First-principles data

RhSi in Pnma, interstitial I, I takes a site of Si and pushes that atom out, under 1 bar each of HI and H2, if no compound forms by RPBE on rescaled r2SCAN geometries (remark: not checked against measurements; the lowest interstitial has a host atom off its site, which may take a high barrier to reach; the small cell strains the interstitial, raising its energy) -> log10 of the equilibrium concentration of dissolved I in atoms per host atom at 100 °C -88.1, log10 of the equilibrium concentration of dissolved I in atoms per host atom at 400 °C -51.2, log10 of the equilibrium concentration of dissolved I in atoms per host atom at 800 °C -34.0
Ni2Al3 in P-3m1, iodine interstitial defect (I(i)), I_Al plus the kicked-out Al atom, p_HI = p_H2 = 1 bar, competing compounds not considered by RPBE on rescaled r2SCAN geometries (remark: not checked against measurements; the lowest interstitial has a host atom off its site, which may take a high barrier to reach; in the undisturbed crystal it would dissolve less, bind to vacancies much more strongly and perhaps move faster) -> log10 of the equilibrium concentration of dissolved I in atoms per host atom at 100 °C -65.0, log10 of the equilibrium concentration of dissolved I in atoms per host atom at 400 °C -38.1, log10 of the equilibrium concentration of dissolved I in atoms per host atom at 800 °C -25.5